First-principles data

| Crystal | Space group | System | Theory | Remark | Result |
|---|---|---|---|---|---|
| free-standing graphene sheet with a six-atom vacancy (one ring), N substituted at its 6 edge sites and one O$_2$ molecule on top | - | TS geometry for crossing the membrane | HSE06-D3(BJ) on r2SCAN+rVV10 geometries | - | net spin moment 2 μB |
| hydroxylated alpha-Al$_2$O$_3$ (0001) carrying 15.3 × 10¹⁴ bridging OH/cm² | - | band of the O-H stretch of hydrogen-bonded OH bonded to two Al (the highest in wavenumber of 3 such; one mode per cell) at the reacting site after the step O-H* + MoF6 → O-MoF5* + HF, computational cell 1.4 nm² in area | r2SCAN+rVV10 | the product may have lower forms | mean length of the stretching bonds 0.958 Å; Cartesian force constant between the bond's two atoms (along the bond) 50.5 eV/Å²; hydrogen-bond length from H to F 1.99 Å |
| silanol-terminated alpha-cristobalite SiO$_2$ (101) surface, 4.9 OH nm⁻², all single silanols | - | etch step (*CH2)(*O)2SiF + HCl(g) → (*O)2SiClF + *CH3 (HCl breaking the Si-C back bond; CH2 in place of one of the site's O neighbours), periodic surface cell, 1.63 nm² in area | r2SCAN+rVV10 | - | length of the new Si-Cl bond in the product 2.03 Å; length of the new C-H bond in the product 1.09 Å |
| the gas-phase dissociation WO2(OH) → WO2 + OH | - | - | B2GP-PLYP-D3(BJ)//ωB97X-D3(BJ) | not checked against measurements | bond dissociation energy at 0 K 5.33 eV |
| aqueous cleavage of the Ti-N bond of Ti(OOH)(OH)2-NHTi(OH)3 (a cluster model of titanium nitride in peroxide) by HCl | - | via initial addition of the incoming ligand to the metal, 1 M etchant as a preformed complex, 3 added explicit waters | LC-ωPBE-D3(BJ)/SMD//B3LYP-D4 | this method missed its lab check; includes the metal's uptake of water; the metal may hold too few waters; forms with a further bridge, which can be much lower, were left out | Gibbs energy of the reactant complex relative to the separated reactants (25 °C) -13.8 kJ/mol; Gibbs energy of the first transition state relative to the separated reactants (Ti-Cl forms, 25 °C) 15.4 kJ/mol; Gibbs energy of the intermediate relative to the separated reactants (with the bond whole and a new group other than water on the metal, 25 °C) -24.5 kJ/mol; Gibbs energy of the second transition state relative to the separated reactants (Ti-N breaks, 25 °C) 16.0 kJ/mol; Gibbs energy of the product complex relative to the separated reactants (25 °C) -66.2 kJ/mol |
| bare Si(100) in the p(2×2) buckled-dimer reconstruction | - | Hf atom (bonded to 4 Cl, and to 2 Si of the surface) of intact adsorbed HfCl4, θ = 0.85 nm⁻² | PBEsol ΔSCF on r2SCAN+rVV10 geometries | its lab check passed, but had no case like this; its calibration, in a metal, may not carry over; at best metastable, as a reacted form is lower; less sure, as electrons probably drifted into a level that the hole pulls down; less sure for a transition metal in a compound | core-level Hf 4f7/2 binding energy (from the vacuum level of the adsorbate-free surface, calibrated to one measured line) 21.79 eV |
| polar orthorhombic (Pca21) HfO$_2$ | - | (111) film, ε$_{xx}$ = ε$_{yy}$ = 0% | r2SCAN+rVV10 | not checked against measurements | lattice constant a 5.231 Å; lattice constant b 5.018 Å; lattice constant c 5.043 Å |
| ion-pair production in the gas phase (e + SiClI → SiCl⁺ + I⁻ + e) | - | - | B2GP-PLYP-D3(BJ)//ωB97X-D3(BJ) | not checked against measurements | thermochemical threshold energy at 0 K 7.29 eV |
| the reaction SiCl2(CH3)2* → SiCl(CH3)2* + Cl* on Ru(0001) | - | - | harmonic transition-state theory on rev-vdW-DF2 | this method missed its lab check on barriers | log10 of the forward rate constant in s⁻¹ (200 °C) 6.2; log10 of the forward rate constant in s⁻¹ (300 °C) 7.3; log10 of the forward rate constant in s⁻¹ (400 °C) 8.0; log10 of the backward rate constant in s⁻¹ (300 °C, per site at unit coverages) -7.3; log10 of the reaction probability per collision from the gas (300 °C) -3.3 |
| one Pt atom in Ti(0001) (substitutional site, top surface layer) | - | - | RPBE on rescaled rev-vdW-DF2 geometries | the same calculation in rev-vdW-DF2 missed its lab check on pure metals; magnetic, but relaxed without spin | substitution energy (Pt taken from solid Pt, Ti returned to solid Ti) -2.15 eV; segregation energy (from the like site 4.5 Å deep, negative if this site is favored) -0.41 eV |
| HZO | No. 7 | Co atom occupying a Hf lattice site (Co$_{Hf}$), total magnetization (μB): 4 for q = -1, 3 for q = -2 | HSE06 | such energies were too low in their lab check | vertical emission energy if radiative (electron capture at charge -1) 2.48 eV; vertical photoionization energy (electron release from charge -2) 4.63 eV |
| Hf(NEt2)4 adsorbed on hydroxylated monoclinic ZrO2(-111), with 4.5 bridging OH per nm² | - | coverage 0.56 per nm², reacted: HfC16H41N4 (with H from the surface, on O) | r2SCAN+rVV10 | not checked against measurements; other products may be lower | reactive adsorption energy from the gas (negative if exothermic) -2.09 eV |
| reaction MoO(Cp)* → MoO* + (Cp)* on Mo(321) | - | - | harmonic transition-state theory on r2SCAN+rVV10//rev-vdW-DF2 | the same calculation in rev-vdW-DF2 missed its lab check on barriers | log10 of the forward rate constant in s⁻¹ (200 °C) 8.2; log10 of the forward rate constant in s⁻¹ (300 °C) 9.0; log10 of the forward rate constant in s⁻¹ (400 °C) 9.6; log10 of the backward rate constant in s⁻¹ (300 °C, per site at unit coverages) 5.7 |
| *MoOCl$_2$ → *MoOCl + *Cl on Mo$_5$Si$_3$(110) (Si-terminated) | - | - | rev-vdW-DF2 | this method puts whole depositions too far uphill | reaction energy (each species adsorbed separately) -0.13 eV |
| a 2-atom Ru cluster on Co(0001) | - | lowest form found, unreacted with the surface | RPBE | the same calculation in r2SCAN+rVV10 missed its lab check | binding energy per atom against isolated adatoms (positive if bound) 0.16 eV; energy to detach one atom as an isolated adatom 0.33 eV; energy per atom relative to the bulk metal 1.63 eV; binding energy per atom against free atoms (positive if bound) 4.35 eV |
| two-atom system of uncharged Ar and Mo in free space | - | different orbitals for different spins, lowest state found | scalar-relativistic MP2 | unlike r2SCAN's | net number of unpaired spins (1.1 Å apart) 0.00; net number of unpaired spins (1.2 Å apart) 0.00 |
| Sc4Ir7Si6 | Im-3m | r2SCAN structure | r2SCAN+SOC | - | product ρλ of resistivity and mean free path (constant mean free path) 25.0 ×10⁻¹⁶ Ω m² |
| bare W(110) | - | C atom (in C4H9S; bonded to 2 H and 2 C; one of 2 alike) of reacted BuSH (split into C4H9S (on W) and H (on W)), coverage 0.88 per nm² | r2SCAN+rVV10 | other products may be lower | shortest bond length C-H 1.10 Å; longest bond length C-H 1.11 Å; bond length C-C 1.52 Å; height above the adsorbate-free surface's top heavy atom 3.6 Å |
| CF$_2$C(O)CC(CF$_3$)O_ads → CF$_3$C(O)CC(CF)O_ads + F_ads on aluminum-terminated theta-phase CuAl$_2$(001) | - | - | harmonic transition-state theory on RPBE//rev-vdW-DF2 | the surface itself rearranges | log10 of the forward rate constant in s⁻¹ (200 °C) 9.0; log10 of the forward rate constant in s⁻¹ (300 °C) 9.7; log10 of the forward rate constant in s⁻¹ (400 °C) 10.2; log10 of the backward rate constant in s⁻¹ (300 °C, per site at unit coverages) -8.4 |
| amorphous Si$_3$N$_4$ bearing 4.3 fluorine atoms and 4.3 NH groups per square nanometer | - | (cyclopentadienyl)tris(dimethylamido)hafnium adsorbed, 1.16 nm² of surface per supercell | transition-state theory on HSE06-D3(BJ)//r2SCAN+rVV10 | not checked against measurements; one patch of a glass that a learned potential made; the adsorbed molecule has a nearly broken bond; the slab has a lower form | log10 of the rate constant of molecular desorption in s⁻¹ (150 °C) 9.7; log10 of the rate constant of molecular desorption in s⁻¹ (250 °C) 12.2 |
| the gas-phase dissociative electron attachment e⁻ + GaO → Ga + O⁻ | - | - | CCSD(T)//ωB97X-D3(BJ) | not checked against measurements | thermochemical threshold energy at 0 K 2.75 eV |
| atomic Br adlayer on Si-terminated NbSi$_2$(10$\bar{1}$2) | - | slab area 1.53 × 10⁻¹⁴ cm² per cell | optB88-vdW//rev-vdW-DF2 | not checked against measurements; the surface itself rearranges; at best metastable in rev-vdW-DF2; may be far too high, as forms that rebuild the surface were set aside | mean formation energy per adsorbate (11.1 per nm², against Br2(g)) -1.25 eV; mean formation energy per adsorbate (11.7 per nm², against Br2(g)) -1.10 eV |
| AlF$_2$/RuAl(100) (Al-terminated) | - | - | RPBE//rev-vdW-DF2 | the same calculation in rev-vdW-DF2 missed its lab check | formation energy (against Al(s), HF(g) and H2(g)) -3.14 eV |
| the gas-phase reaction [Ag(NH2)]2 → 2 Ag(NH2) | - | - | a collision-limit estimate on r2SCAN-D4//PBE0-D3(BJ) | not checked against measurements | log10 of an upper bound on the high-pressure rate constant in s⁻¹ (200 °C) -1.4; log10 of an upper bound on the high-pressure rate constant in s⁻¹ (300 °C) 1.9; log10 of an upper bound on the high-pressure rate constant in s⁻¹ (400 °C) 4.3 |